First-principles data

Calculations on ordered Hf0.5Zr0.5Se2 in R-3m, no. 166 with DFT (PBE) yield a density of states within about 0.2 eV of the Fermi level of 0.312 states/eV per atom.
With DFT (PBE), we obtain for BiFeTe3 in Pm-3m, no. 221 a density of states within about 0.2 eV of the Fermi level of 1.017 states/eV per atom, a spin polarisation near the Fermi level of -30.81 % and a largest spin moment on one atom of 2.303 μB.
Calculations on CuZn in R-3m, no. 166 with PW91 yield a density of states within about 0.2 eV of the Fermi level of 0.268 states/eV per atom.
Calculations on Pt6Ge2Si in P-6, no. 174 (-2.4% biaxial strain in (11-20), no Poisson relaxation) with DFT (r2SCAN) yield a density of states within about 0.2 eV of the Fermi level of 0.180 states/eV per atom and a mean in-plane stress, positive in tension of -11.61 GPa.
With DFT (PBEsol), we obtain for Mo2Co in Fm-3m (remark: not the ground state) a density of states within about 0.2 eV of the Fermi level of 1.375 states/eV per atom and a mean Fermi velocity of 3.212 10⁵ m/s.
Calculations on TiWO4 in I-4m2 with DFT (PBEsol) yield a density of states within about 0.2 eV of the Fermi level of 0.307 states/eV per atom, a shear modulus (Hill average) of 112.7 GPa, a Young's modulus (Hill average) of 283.9 GPa, an elastic constant C11 of 664.1 GPa, an elastic constant C12 of 105.5 GPa and an elastic constant C13 of 46.10 GPa.
Calculations on HfNb2N3 in P-3m1 (at 7.5 GPa) with LAK yield a density of states within about 0.2 eV of the Fermi level of 0.403 states/eV per atom.
Calculations on NaMoSO in R3m, no. 160 with DFT (PBEsol) yield a density of states within about 0.2 eV of the Fermi level of 0.397 states/eV per atom, a mean Fermi velocity of 4.482 10⁵ m/s, a shear modulus (Hill average) of 55.99 GPa, a Young's modulus (Hill average) of 141.9 GPa, an elastic constant C11 of 216.2 GPa and an elastic constant C12 of 50.20 GPa.
With DFT (PBEsol), we obtain for IrSn4 in Ccce, no. 68 a density of states within about 0.2 eV of the Fermi level of 0.444 states/eV per atom.
Calculations on ordered Ge0.2Si0.8C in R3m, no. 160 (under an applied pressure of 1 GPa) with DFT (LDA) yield a density of states within about 0.2 eV of the Fermi level of 0.183 states/eV per atom.
Calculations on TaNbCN in P-6m2, no. 187 (-2% (0001) biaxial strain) with DFT (PBEsol) yield a density of states within about 0.2 eV of the Fermi level of 0.467 states/eV per atom, an energy relative to the unstrained cell of 21.61 meV/atom and a mean in-plane stress, positive in tension of -15.92 GPa.
With DFT (PBE), we obtain for ordered LiFeP0.5As0.5 in P4mm, no. 99 (uniaxial [001] strain of -0.75%) a density of states within about 0.2 eV of the Fermi level of 0.564 states/eV per atom.
Calculations on TiVF6Cl2 in Fm-3m with LAK yield a density of states within about 0.2 eV of the Fermi level of 1.619 states/eV per atom, a spin polarisation near the Fermi level of 25.27 % and a largest spin moment on one atom of 2.176 μB.
With DFT (r2SCAN), we obtain for Ga3AsSb2 in P3m1 (remark: doubtful) a density of states within about 0.2 eV of the Fermi level of 0.016 states/eV per atom.
Calculations on WF3 in R-3c, no. 167 with DFT (PBEsol) yield a density of states within about 0.2 eV of the Fermi level of 0.997 states/eV per atom.
Calculations on TaMo in Cmmm, no. 65 with DFT (PBEsol) yield a density of states within about 0.2 eV of the Fermi level of 0.697 states/eV per atom and a mean Fermi velocity of 6.717 10⁵ m/s.